Simulation summary

Crystal & Space group & System & Functional & Remark & Defect formation energy [eV] \\
\hline
C8Ta5VW2 & Cm & point defect Vac_{W}[0] (site 1 of 2), 48 atoms per supercell, pure elements as reference & SevenNet-l3i5 (machine-learned potential) & - & 1.98 \\
Al3NiPtRu & P4mm & point defect Ni_{Pt}[0], 24 atoms per supercell, pure elements as reference & r²SCAN & - & 0.84 \\
Ag2Co2Cu & R3m & point defect V_{Co}[0] (next to 3 Ag, 6 Co and 3 Cu), 35 atoms per supercell, pure elements as reference & PET-OMat-S (machine-learned potential) & - & 0.66 \\
BiIn2SbTe4 & P2/m & point defect V_{Sb}[0], 32 atoms per supercell, pure elements as reference & GGA-PBEsol & doubtful & 0.16 \\
AuGa2PdSr & Cmme & point defect V_{Pd}[0], 30 atoms per supercell, pure elements as reference & r2SCAN+D3(BJ)+SOC & - & 1.53 \\
LaScRhSi2 & I-4m2 & neutral Rh-on-Sc antisite, 25-atom cell, from the pure elements & r2SCAN+rVV10 & - & -0.39 \\
F6NbZn & P312 & point defect Nb_{i}[0], 24 atoms per supercell, pure elements as reference & MACE-MPA-0 (machine-learned potential) & - & 2.23 \\
AlSi2Y & P-3m1 & point defect V_{Y}[0], 32 atoms per supercell, pure elements as reference & PET-MAD-S 1.6 (machine-learned potential) & - & 3.12 \\
NbTaW14 & Cmmm & point defect Ta_{W}[0] (site 4 of 6), 32 atoms per supercell, pure elements as reference & SG4 & doubtful: it includes the strain energy of another functional's geometry & -0.37 \\
Cs2GeAs2 & Ibam & neutral Cs vacancy, 30-atom cell, from the pure elements & MS0 & doubtful: it includes the strain energy of another functional's geometry & 2.00 \\
GeNb2 & I4/mcm & point defect N_{i}[0], supercell of 24 atoms, under niobium-rich conditions & optB88-vdW & doubtful: it includes the strain energy of another functional's geometry & -1.10 \\
Br6Cs2Mo & Fm-3m & point defect He_{i}[0], 36 atoms per supercell, pure elements as reference & r2SCAN+D3(BJ)-ATM & doubtful: it includes the strain energy of another functional's geometry & 0.16 \\
Cl6Cs2Th & P-3m1 & point defect V_{Cl}[0], 27 atoms per supercell, pure elements as reference & r2SCAN+rVV10 & doubtful: it includes the strain energy of another functional's geometry & 4.77 \\
Co2HfP2 & P-3m1 & point defect N_{i}[0], 30 atoms per supercell, pure elements as reference & GGA-PBEsol & - & 1.20 \\
MnO6Ti2Zn & R3 & point defect V_{Zn}[0], 40 atoms per supercell, pure elements as reference & GGA-PBEsol & - & 1.43 \\
O2PbZr2 & I4/mmm & point defect V_{Pb}[0], 25 atoms per supercell, pure elements as reference & r²SCAN & - & 1.64 \\
C6Nb2Ta3Ti & P1 & point defect V_{Ta}[0] (site 3 of 3), 24 atoms per supercell, pure elements as reference & r²SCAN & - & 5.39 \\
GaIn3P4 & I212121 & point defect V_{In}[0] (site 2 of 3), 32 atoms per supercell, pure elements as reference & HSE & doubtful: it includes the strain energy of another functional's geometry & 5.17 \\
Al3Ba2Ga4Mg & P-4m2 & point defect Mg_{Ba}[0], 30 atoms per supercell, pure elements as reference & GGA-PBEsol & - & 2.39 \\
Cd3Hg3S4Se2 & P3m1 & neutral Cd vacancy (next to 3 S and 1 Se), 36-atom cell, from the pure elements & GGA-PBEsol & - & 3.55 \\
Ge3Sn & Cmcm & point defect V_{Sn}[0], supercell of 32 atoms, under germanium-rich conditions & rSCAN & doubtful: it includes the strain energy of another functional's geometry & 2.83 \\
Al2Co9Nb & P4/mmm & point defect N_{i}[0], 48 atoms per supercell, pure elements as reference & r²SCAN & doubtful: it includes the strain energy of another functional's geometry & -0.37 \\
BiC2ZnZr4 & P-6m2 & point defect V_{C}[0], 32 atoms per supercell, pure elements as reference & r2SCAN+D3(BJ)-ATM & doubtful: it includes the strain energy of another functional's geometry & 3.03 \\
BaCuSn & P63/mmc & point defect V_{Sn}[0], 24 atoms per supercell, pure elements as reference & HSE & doubtful: it includes the strain energy of another functional's geometry & 1.48 \\